Calculated properties

Calculations on Ir3Co (Pmmm) with PBEsol+DMFT yield a largest lasting moment of a d shell in the paramagnet of 0.558 μB and a largest instantaneous moment of a d shell of 1.596 μB.

Calculations on the (100) surface of GaAl4N5 (I-4) (10.4 Å film) with rev-vdW-DF2 yield an ionization potential of 5.93 eV.

Calculations on Al_Ga in Ga2PdPtCa (I-4m2, tetragonal) (1/10 substitution) with WC (remark: doubtful: it includes the strain energy of another functional's geometry) yield a substitution energy of -0.13 eV.

Calculations on the IrCs2OCl5 (001) surface (Cmcm, orthorhombic) (12.9 Å thick layer) with DFT (r2SCAN) yield an electron affinity of 5.13 eV.